DFT results

TiV2MoO6 (R3, rhombohedral) by MS-PBEl (remark: doubtful) -> net magnetic moment 0.20 μB per atom
La2CrAlO6 (P4/mmm, tetragonal) by M05-2X (remark: not the ground state) -> calculated band gap 7.58 eV
Mn2FeCo4Ni5 (Pmm2, orthorhombic), +3% biaxial strain in the (001) plane, other dimensions held by GGA-PBEsol -> mean distance to the nearest neighbour 2.475 Å, shortest distance from Ni to its first shell of neighbours 2.471 Å, longest distance from Ni to its first shell of neighbours 2.549 Å
Pb2GeF8 (C2/m, monoclinic) by GGA-PBEsol -> mean electron effective mass 0.83 electron masses